Within r²SCAN+rVV10, a free-standing (011) film of 8 cation layers cut from polar orthorhombic (Pca21) Hf0.5Zr0.5O2 (polar axis c, Hf and Zr in alternate planes, with 3 HCl taken up on each face per 37 Å² cell) (remark: not checked against measurements; it may have no barrier to the lower form; only metastable) is found to have a spacing between cation layers 1 and 2 (counted from the polarization's positive face) of 1.636 Å, a spacing between cation layers 2 and 3 (counted from the polarization's positive face) of 1.867 Å, a spacing between cation layers 3 and 4 (counted from the polarization's positive face) of 1.780 Å, a spacing between cation layers 4 and 5 (counted from the polarization's positive face) of 1.815 Å, a spacing between cation layers 5 and 6 (counted from the polarization's positive face) of 1.792 Å and a spacing between cation layers 6 and 7 (counted from the polarization's positive face) of 1.764 Å. a substrate-free HfO2 film 2 cation layers thick, cut parallel to the (101) plane of the tetragonal P42/nmc crystal (indices in the a, b, c = 3.6, 3.6, 5.2 Å setting, adsorbate-free) was studied in r²SCAN+rVV10 (remark: not checked against measurements), where its spacing between cation layers 1 and 2 (counted from the surface, mean of both faces) equals 2.816 Å. Within r²SCAN+rVV10, a theta-Al2O3 (001) slab model (space group C2/m, 6 cation layers, no substrate) (indexing cell 11.8 × 2.9 × 5.6 Å, surface cell 2×1, H2O coverage per face: 3 per 34 Å²) (remark: not checked against measurements; some molecules are loosely bound and turn easily; sensitive to the arrangement of H) is found to have a spacing between cation layers 1 and 2 (counted from the face with the higher vacuum level) of 2.609 Å, a spacing between cation layers 2 and 3 (counted from the face with the higher vacuum level) of 2.840 Å, a spacing between cation layers 3 and 4 (counted from the face with the higher vacuum level) of 2.606 Å, a spacing between cation layers 4 and 5 (counted from the face with the higher vacuum level) of 2.840 Å and a spacing between cation layers 5 and 6 (counted from the face with the higher vacuum level) of 2.610 Å. Within r²SCAN+rVV10, a substrate-free TiO2 film (tetragonal rutile, P42/mnm) with (100) orientation and 6 layers of cations (2×2 cell, with 1 × (O replaced by 2 F) on each face per 54 Å² cell) (remark: not checked against measurements) is found to have a spacing between cation layers 1 and 2 (counted from the face with the higher vacuum level) of 2.379 Å, a spacing between cation layers 2 and 3 (counted from the face with the higher vacuum level) of 2.331 Å, a spacing between cation layers 3 and 4 (counted from the face with the higher vacuum level) of 2.281 Å, a spacing between cation layers 4 and 5 (counted from the face with the higher vacuum level) of 2.331 Å and a spacing between cation layers 5 and 6 (counted from the face with the higher vacuum level) of 2.384 Å. a free-standing (110) slab of polar orthorhombic (Pca21) ZrO2 with 8 cation layers ([001] polar axis, added O coverage of 1 per 37 Å² on each face, bound as peroxide) was studied in r²SCAN+rVV10 (remark: not checked against measurements), where its spacing between cation layers 1 and 2 (counted from the surface, mean of both faces) equals 1.359 Å, its spacing between cation layers 2 and 3 (counted from the surface, mean of both faces) equals 2.139 Å, its spacing between cation layers 3 and 4 (counted from the surface, mean of both faces) equals 1.586 Å and its spacing between cation layers 4 and 5 (counted from the surface, mean of both faces) equals 2.057 Å. Within r²SCAN+rVV10, a free-standing wurtzite (P6_3mc) AlN(0001) slab with 5 cation layers (bare, faces named by its polarization as cut) (remark: not checked against measurements; the film left that phase as it relaxed, and what it became depends on the search) is found to have a spacing between cation layers 1 and 2 (counted from the polarization's positive face) of 2.117 Å, a spacing between cation layers 2 and 3 (counted from the polarization's positive face) of 2.200 Å, a spacing between cation layers 3 and 4 (counted from the polarization's positive face) of 2.200 Å and a spacing between cation layers 4 and 5 (counted from the polarization's positive face) of 2.118 Å. a free-standing (101) film of 6 cation layers cut from rutile (P42/mnm) GeO2 (2×1 cell, with 1 NH3 taken up on each face per 46 Å² cell) was studied in r²SCAN+rVV10 (remark: not checked against measurements), where its spacing between cation layers 1 and 2 (counted from the surface, mean of both faces) equals 2.370 Å, its spacing between cation layers 2 and 3 (counted from the surface, mean of both faces) equals 2.422 Å and its spacing between cation layers 3 and 4 (counted from the surface, mean of both faces) equals 2.403 Å. an unsupported ultrathin film of alpha-phase Ga2O3 (corundum, R-3c) consisting of 2 cation layers parallel to (11-20) (indices in the a, b, c = 5.0, 5.0, 13.4 Å setting, adsorbate-free) was studied in r²SCAN+rVV10 (remark: not checked against measurements; it may have no barrier to the lower form; only metastable), where its spacing between cation layers 1 and 2 (counted from the surface, mean of both faces) equals 2.432 Å. Within r²SCAN+rVV10, a free-standing wurtzite (P6_3mc) GaN(10-10) slab with 2 cation layers (bare surfaces) (remark: not checked against measurements; the film left that phase as it relaxed, and what it became depends on the search) is found to have a spacing between cation layers 1 and 2 (counted from the surface, mean of both faces) of 2.620 Å. Within r²SCAN+rVV10, a free-standing wurtzite (P6_3mc) ZnO(10-10) slab with 6 cation layers (uncovered surfaces, 2×1 periodic cell) (remark: not checked against measurements) is found to have a spacing between cation layers 1 and 2 (counted from the surface, mean of both faces) of 2.702 Å, a spacing between cation layers 2 and 3 (counted from the surface, mean of both faces) of 2.784 Å and a spacing between cation layers 3 and 4 (counted from the surface, mean of both faces) of 2.792 Å.